{"formula": "NaBaNpBr6", "sg": "P-31c", "xc": "r2SCAN+U", "5p orbital population per Ba atom (occupied states)": 6.0, "centroid of the occupied Ba 5p PDOS (E_VBM = 0) [eV]": -12.65, "6d orbital population per Np atom (occupied states)": 1.7, "5f orbital population per Np atom (occupied states)": 4.2, "centroid of the occupied Np 5f PDOS (E_VBM = 0) [eV]": -0.34, "4p orbital population per Br atom (occupied states)": 5.6}
{"formula": "Sr2In3Bi2 intermetallic", "sg": "C2/m", "xc": "r2SCAN+rVV10", "EFG tensor eigenvalue Vzz for Sr [×10²¹ V/m²]": -2.11, "strontium electric field gradient (EFG) asymmetry parameter": 0.63, "unsigned quadrupole coupling constant (QCC) of Sr [MHz]": 15.6, "maximum strontium nuclear quadrupole resonance (NQR) frequency [MHz]": 2.51, "EFG tensor eigenvalue Vzz for Bi [×10²¹ V/m²]": 34.5, "bismuth electric field gradient (EFG) asymmetry parameter": 0.82}
{"formula": "KTl2NdI6", "sg": "R3", "xc": "HSE06 hybrid DFT", "remark": "4f levels left out", "theoretical bandgap energy [eV]": 3.70}
{"formula": "Th2PbC (thorium lead carbide)", "sg": "R-3m", "xc": "r2SCAN meta-GGA", "avg. Bader vol. (Th) [Å3]": 24.6, "avg. Bader vol. (Pb) [Å3]": 36.7, "avg. Bader vol. (C) [Å3]": 16.4}